First-principles data

| Compound | Symmetry | Theory | E_form [eV/atom] |
|---|---|---|---|
| Bi3SbTe4Br4 | Cm, no. 8 | rVV10 | -0.56 |